First-principles data

## Pd2PtAg2 in R-3m, No. 166
r2SCAN results
lightness (L*): 85
CIELAB a*: 1
colour coordinate b*: 4
CIELAB chroma C*: 4

## MoFeRhPt in I-4m2
r2SCAN results
elastic shear modulus: 127 GPa
Young's modulus (Y): 326 GPa
Poisson coefficient: 0.28
calculated density: 13.2 g cm⁻³
bulk modulus of elasticity: 251 GPa
elastic anisotropy (universal index): 0.98